Calculated properties

crystal	symmetry	system	method	remark	result
interstitial H in a-InGaZnO4 at a reduced density of 5.24 g/cm³	-	168-atom sample no. 1	hybrid DFT (HSE06)	a learned potential made the glass; not checked against measurements; the RPA puts such levels lower in energy	E_CBM − ε(+1/-1) for the lowest-energy site at each q (hydride only at q = -1) -0.36 eV; EC − ε(+1/-1) with each charge state at its lowest-energy site -0.01 eV
α-quartz O2Si	-	complex formed by a B dopant on a Si site and a P dopant on a Si site (BSi–PSi), charge -1, spin 1/2, about C1 symmetry, nucleus: P with 4 O at 1.60 to 1.75 Å, part of the defect and with the most spin	DD-PBE0 on HSE06 geometries	this charge is never the stable one; the isotropic part lacks core polarization	isotropic component of the phosphorus-31 hyperfine tensor 3187 MHz; axial hyperfine parameter b of phosphorus-31 (with A∥ = a + 2b) 140 MHz
β-Si3N4(0001) functionalized with NH2 at 6.0/nm² and NH at 6.0/nm²	-	band of the umbrella of CH3 bonded to N (mixed with the antisymmetric deformation of CH3 bonded to Si; 2 modes per cell) at the reacting site after the step N-H* + SiMe3(NMe2) → N-SiMe2(NMe2)* + CH4, 1.5 nm² cell	r2SCAN+rVV10	the product may have lower forms	share of the assigned vibration in the band 73 %
NiSi2	-	B step edge (close-packed, triangular microfacet) on the (111) face, fluorite structure, unreconstructed, terrace ending in a whole Si-Ni-Si layer, one layer high, from the vicinal (331) surface with terraces 7.7 Å wide, second lowest-energy edge termination in PBEsol at midway chemical potentials, whose least coordinated atom is Ni with 4 neighbours, with 1 fewer Si atom per period than the crystal and its terraces would have, for the Si atom with 8 neighbours within 2.80 Å	DFT-PBEsol	-	outward displacement from the bulk position normal to the vicinal surface 0.13 Å; mean bond-length relaxation (d − d_bulk)/d_bulk 1.5 %
monoclinic HfO2	P2_1/c	complex formed by a Zr dopant on a Hf site and an interstitial H atom (Zr_Hf–H_i), net spin 0 μB at charge +1 and 1 μB at charge 0	DD-r2SCAN + one-dimensional multiphonon theory with HSE06 coupling	one charge is never the lowest (negative U); from an extrapolated curve; near or past the s-wave limit, so it only shows fast capture; such values missed their lab check badly, and real capture can be far faster	direct nonradiative multiphonon electron capture cross section at room temperature, initial charge state +1 9.9e-13 cm²
clean (110) surface of molybdenum	-	surface Mo atom (bonded to 10 Mo, and to 2 Cl and W of the adsorbate; 0.3 Å above the adsorbate-free surface's top heavy atom; one of 2 alike) beside reacted WCl5 (split into ClW (on Mo) and 4 × Cl (on Mo)), coverage 0.89 per nm²	r2SCAN+rVV10	other products may be lower	smallest bond length d(Mo–Mo) 2.72 Å; largest bond length d(Mo–Mo) 3.28 Å; minimum Mo–Cl bond distance to the adsorbed species 2.59 Å; longest Mo–Cl bond length to the adsorbate 2.60 Å; length of the Mo-W bond to the adsorbed species 2.68 Å
[La(HO2)(OH)(H2O)6]⁺ in aqueous solution	-	distorted capped square antiprismatic, singlet, ligand bound by 1 O and 1 OH, protonated at coordinated O; ligand, in any protonation state: peroxide	B3LYP-D4/C-PCM with no outer waters	-	harmonic frequency of the highest-energy normal mode 3841 1/cm
Ti on Mo's site beside a vacancy of S in free-standing monolayer 2H-MoS2	-	-	hybrid DFT (HSE06)	such values missed their lab check	(2−/1−) thermodynamic transition level above the valence band edge 2.06 eV; (2−/1−) thermodynamic transition level below the conduction band edge 0.16 eV; vacuum-referenced (-1/-2) charge transition level -4.31 eV
monoclinic ZrO2	P21/c	vacancy of O, on the O site with 4 Zr neighbours at a mean 2.21 Å, net spin 0 μB at charge 0 and 1 μB at charge -1	DD-r2SCAN + one-dimensional multiphonon theory with HSE06 coupling	from an extrapolated curve; near or past the s-wave limit, so it only shows fast capture; such values missed their lab check badly, and real capture can be far faster	direct nonradiative multiphonon electron capture cross section at room temperature, initial charge state 0 3.2e-14 cm²
H-terminated Si(100)-(2×1), one H per dimer atom, with 0.8 HCl per nm² adsorbed	-	1.18 nm² cell	HSE06//r2SCAN+rVV10	a rebuilt layer, which a real surface needn't reach; r2SCAN+rVV10 missed its lab check on level shifts	surface-modification-induced change in vacuum level relative to the electrostatic potential at the slab center 0.22 eV
gaseous SnMe3(NHtBu)	-	name: (tert-butylamido)trimethyltin	ωB97X-D3(BJ)	-	Sn(center)–C(ligand) distance 2.130 Å; distance between the tin and nitrogen atoms 2.031 Å; smallest C–Sn–C valence angle 110 °; largest carbon–tin–carbon bond angle 111 °; smallest C–Sn–N bond angle 103 °; max. bond angle C-Sn-N 114 °
isolated neutral Se–Sn diatomic system	-	lowest electronic state found, relative to the separate atoms	scalar-relativistic LDA	not checked against measurements	pair potential V(r) at r = 0.3 Å 10149.1 eV; pair potential V(r) at r = 0.35 Å 6865.8 eV; pair potential V(r) at r = 0.4 Å 4856.8 eV; pair potential V(r) at r = 0.45 Å 3419.2 eV; pair potential V(r) at r = 0.5 Å 2458.0 eV; pair potential V(r) at r = 0.6 Å 1379.5 eV
amorphous TiO2 with 4.1 OH per nm²	-	reaction O-H* + MoOF4 → O-MoOF3* + HF, 1.46 nm² cell, gas at 10 Pa	transition-state theory on HSE06-D3(BJ)//r2SCAN+rVV10	r2SCAN+rVV10 missed its lab check on sticking probabilities; one patch of a glass that a learned potential made	log10 of the net rate per site in s⁻¹ at 150 °C, ignoring competing reactions 4.3; log10 of the net rate per site in s⁻¹ at 250 °C, ignoring competing reactions 4.2; log10 of the net rate per site in s⁻¹ at 350 °C, ignoring competing reactions 4.1; log10 of the net rate per site in s⁻¹ at 450 °C, ignoring competing reactions 3.8
polar orthorhombic (Pca21) HfO2 with Al on 3.12% of the cation sites and F on 1.56% of the anion sites	-	stress-free, one quasi-random Hf31AlO63F cell, uniform polarization reversal with oxygen crossing the cation planes, through Pbcm	r2SCAN+rVV10	this method missed its lab check; real films switch at far lower fields	Ec,int from the path's maximum slope, forward direction 15.3 MV/cm; ideal coercive field from the steepest point of the switching energy profile, backward 15.3 MV/cm
cation-codoped polar orthorhombic ZrO2 containing Lu (12.5% of cation sites) and Ta (12.5% of cation sites)	-	stress-free, one quasi-random Zr24Lu4Ta4O64 cell, uniform polarization reversal with the polar and spacer layers swapping roles	DFT-PBEsol	the same calculation in r2SCAN+rVV10 missed its lab check; another path to the same state is lower; real films switch at far lower fields	Ec,int from the path's maximum slope, forward direction 12.8 MV/cm; ideal coercive field from the steepest point of the switching energy profile, backward 13.6 MV/cm
bare tungsten(110)	-	reaction Mo(cht)(CO)3 → C10H7MoO3* + H* (by C-H scission; Mo(cht)(CO)3 = tricarbonyl(cycloheptatriene)molybdenum) at a full inhibitor layer of acetic acid (bound by AcOH → C2H3O2* + ½ H2; 7.4 per nm²), less one molecule per cell,, 1.48 nm² cell, gas at 10 Pa	transition-state theory on optB88-vdW//r2SCAN+rVV10	not checked against measurements; a lower path may exist; with estimated vibrations	log10(k/s⁻¹) from the adsorbed state at 250 °C -18.7
O at the coincidence interface of Cu(111) with Ta-terminated WC-type TaN(0001)	-	one solute atom per 0.66 nm², matched at 4:3 surface cells, rotated by 30°, TaN strained by -0.6% and -0.6%	RPBE	the same calculation in r2SCAN missed its lab check; an idealized interface, with no sites tried inside the TaN; the conductor would break within itself first	Δ(2γ_int) per solute atom in the Rice-Wang model, solute on the Cu fracture surface (negative = embrittling) 0.88 eV
Cu2O(100) with 5.6 bridging OH/nm² (model of native copper oxide)	-	reaction Ru(EtCp)2 → C14H17Ru* + H* (by C-H scission; Ru(EtCp)2 = bis(ethylcyclopentadienyl)ruthenium) at a full inhibitor layer of aniline (bound by aniline + OH* → C6H6N* + H2O; 4.2 per nm²), 1.43 nm² cell	r2SCAN+rVV10	not checked against measurements; a surface atom is drawn up, over an unknown barrier; from a constrained structure, not a true saddle	apparent barrier (transition state vs. separated reactants) 2.95 eV; activation barrier relative to the adsorbed state 3.65 eV; ETS(inhibited) − ETS(uninhibited), each at its best site 2.44 eV
reaction 2 Ni(acac)2(g) + SiCl4(g) + 16 H2(g) → Ni2Si(s) + 10 C2H4(g) + 4 HCl(g) + 8 H2O(g)	-	acac: acetylacetonate	ωB97M(2) with measured sublimation enthalpies and rev-vdW-DF2's formation energy of the solid	the same calculation in ωB97M-V missed its lab check	ΔH_rxn(298 K) 3.16 eV
the gas-phase dissociative electron attachment e⁻ + Rh(acac)(cod) → Rh(acac)⁻ + cod	-	acac: acetylacetonato, cod: 1,5-cyclooctadiene	B2GP-PLYP-D3(BJ)//ωB97X-D3(BJ)	not checked against measurements; a ground state's spin is unsure	thermochemical threshold Eth(0 K) 3.79 eV
clean RuAl(110) surface	-	surface Ru atom (bonded to 6 Al and 4 Ru, and to N of the adsorbate; 0.2 Å above the adsorbate-free surface's top heavy atom) beside intact adsorbed N2O, coverage 1.00 per nm²	r2SCAN ΔSCF on r2SCAN+rVV10 geometries	its lab check passed, but had no case like this; at best metastable, as a reacted form is lower	ruthenium 3d5/2 core-electron binding energy shift (ΔCEBE) from the same level in the substrate 0.78 eV; Ru 3d5/2 initial-state shift vs. the substrate line 0.85 eV; screening component of the substrate-referenced ruthenium 3d5/2 binding-energy shift -0.07 eV
N on O's site in amorphous In-Ga oxide (In:Ga = 1:5)	-	at an O site originally bonded to Ga at 1.87 Å, Ga at 1.94 Å, In at 2.16 Å	DD-PBE0	a learned potential made the glass; not checked against measurements, and a related check on crystals missed; one site in one model; includes a lasting rearrangement of the glass	(1−/1+) thermodynamic transition level below the conduction band edge 1.92 eV; (1−/1+) thermodynamic transition level above the valence band edge 2.40 eV
tungstenite (S2W)	P6_3/mmc	complex formed by a Cl dopant on a S site and a S monovacancy (ClS–VS), 2H polytype, at the measured lattice, charge -1, atom: W with 4 S at 2.37 to 2.39 Å and 1 Cl at 2.43 Å, 2.4 Å from the defect	HSE06 ΔSCF on r2SCAN geometries	such values missed their lab check, which had only other elements	ΔBE(W 4f) vs. defect-free bulk -1.19 eV
the reaction 5 Al(C2H5)3(g) + TiI4(g) → TiAl(s) + 4 Al(C2H5)2I(g) + 7 C2H2(g) + 21/2 H2(g)	-	-	CCSD(T) with measured sublimation enthalpies and rev-vdW-DF2's formation energy of the solid	-	ΔH_rxn(298 K) 16.89 eV
the reaction Ti(NH)F3* → Ti(HF)NF2* on N/Ti-terminated TiN(100)	-	-	harmonic transition-state theory on RPBE//rev-vdW-DF2	-	log10 of the forward rate coefficient in s⁻¹ at 200 °C -9.2; log10 of the forward rate coefficient in s⁻¹ at 300 °C -5.2; log10 of the forward rate coefficient in s⁻¹ at 400 °C -2.4
4H-SiC	P63mc	F on C's site next to a vacancy of C, 4H polytype, charge 0, spin 1/2, on the quasi-cubic site of C and the quasi-cubic site of C, about C1 symmetry, nucleus: Si with 4 C at 1.87 to 1.89 Å, 2.9 Å from the atom with the most spin	PBEsol on HSE06 geometries	-	net spin within the atom's Voronoi cell 0.025 electrons
planar-constrained hexagonal h-GaN with 33.3% of the cations replaced by Sc	-	clamped to the wurtzite phase's (0001) plane at +3% biaxial strain, one quasi-random Ga32Sc16N48 cell	DFT (LDA)	not checked against measurements	unit-cell edge length a 3.368 Å; c lattice parameter 4.575 Å
the reactant complex of the gas-phase reaction C6H5NH2 + cyclo[OSiH2OSiH2OSiH2OSiH2] → C6H5NHSiH2OSiH2OSiH2OSiH2OH	-	singlet; second reactant: a molecular model of a siloxane ring of four Si; surface modeled: silica	ωB97X-D3(BJ)	-	Si–N separation for the bond created by the reaction 3.32 Å; Mayer bond order of the new Si–N bond made by the reaction 0.03
substitutional Sb at a site 0.7 Å below the Ru(10-10) surface	-	Sb relaxes off the site	rev-vdW-DF2	-	perpendicular height of antimony measured from the outermost atoms of the clean surface 0.83 Å; Sb displacement from the ideal lattice site 1.51 Å; d_min(Sb–Ru) 2.70 Å; Sb Bader charge 0.17 e; maximum relaxation distance of any host atom 0.04 Å
aqueous conversion of [Pb(C2H4O7P2)(H2O)]²⁻ (distorted pyramidal, with the ion at the apex, singlet, ligand bound by 3 phosphoryl O, protonated at alcohol O) to [Pb(C2H4O7P2)(H2O)2]²⁻ (seesaw, singlet, ligand bound by 2 phosphoryl O, protonated at alcohol O)	-	balanced by liquid water; ligand, in any protonation state: 1-hydroxyethane-1,1-diphosphonate	LC-ωPBE-D3(BJ)/SMD//B3LYP-D4 with no outer waters	not checked against measurements	standard free energy change ΔG° at 25 °C 11.2 kJ mol⁻¹
free-standing Hf0.5Zr0.5O2 slab (parent phase: non-polar orthorhombic Pbcn, orientation: (010), cation layers: 6)	-	indexed on a 4.9 × 5.7 × 5.2 Å cell, Hf and Zr in alternate planes, with 2 H2O taken up on each face per 26 Å² cell	r2SCAN+rVV10	not checked against measurements; it may have no barrier to the lower form; only metastable	ΔE vs. bulk m-phase (P21/c) and free H2O at 0 K 112.5 meV per cation; energy relative to the most stable structure found for this film 83 meV per cation
ZrO2, tetragonal, S.G. P42/nmc, cation sites 12.5% Al and 6.25% W	-	stress-free, one quasi-random Zr26Al4W2O64 cell	r2SCAN+rVV10	not checked against measurements; the tetragonal cell is distorted, and is tetragonal only on average	shortest lattice parameter of the pseudocubic cell 5.036 Å; length of the middle pseudocubic axis 5.052 Å; longest pseudocubic lattice constant 5.224 Å